First-principles data

## ScRh3 in Pm-3m
DFT-r2SCAN results
remark: not checked against measurements
AFS (sum of spin-up and spin-down): 40.9 Å⁻²
average Fermi velocity: 5.47 ×10⁵ m/s
N(EF): 0.900 states/(eV atom)

## OsSi in Pm-3m, random distribution of osmium vacancies, 6.1 per 100 lattice sites, or 12% of the Os sites
DFT-PBEsol results
root-mean-square displacement of atoms from their ideal lattice positions: 0.09 Å
largest principal strain against the perfect crystal at equal volume (in any cell, uncertain by up to 2 points): 0.4 %

## IrH(CO)4 + SiH2Cl2 → IrCl(CO)4 + SiH3Cl (gas-phase ligand exchange)
r2SCAN-D4//ωB97X-D3(BJ) results
remark: not checked against measurements; part of the path wasn't followed, so the barrier may be higher
activation enthalpy at 298 K relative to the separated reactants on the singlet surface: 178.6 kJ/mol

## adsorbed RuO4 on the Si0.5Ge0.5(100)-2×1 surface with singly Cl-terminated dimers (one Cl per dimer atom), coverage 0.82 per nm², reacted: split into RuO2 (on Ge and Si), O (on Ge and Si) and O (on Si), 2 Ru-O bonds opened
HSE06-D3//r2SCAN+rVV10 results
remark: not checked against measurements; one random arrangement of the alloy; other products may be lower
reactive adsorption energy from the gas (negative if exothermic): -6.90 eV

## trisilylamine adsorbed on α-quartz SiO2(0001) with 9.7 geminal silanols per nm², coverage 0.70 per nm², intact
r2SCAN+rVV10 results
remark: this method missed its lab check
electronic adsorption energy ΔE_ads, exothermic negative: -0.49 eV

## fluorinated rutile SnO2(110), with 9.3 F per nm², reaction Sn* + 4 F* + 2 Sn(acac)2(g) → Sn vacancy + SnF2(acac)2(g) + 2 SnF(acac)(g) at a top Sn atom (originally bonded to 5 O and 1 F), 1.29 nm² cell
r2SCAN+rVV10 results
remark: this method missed its lab check on which materials etch; sensitive to the slab's thickness
total reaction energy per atom removed: 4.45 eV

## reaction Ti(cyclo[CCHCHCHCHCH])* → Ti* + cyclo[CCHCHCHCHCH]* on Si-terminated C49-TiSi2(021) (axes a < c < b)
rev-vdW-DF2 results
remark: this method missed its lab check
activation energy (Ea) relative to the adsorbed reactant state: 2.04 eV

## the reaction CHNH* → CH* + NH* on Ru(10-15)
optB88-vdW//rev-vdW-DF2 results
remark: the same calculation in rev-vdW-DF2 missed its lab check
activation energy (Ea) relative to the adsorbed reactant state: 0.83 eV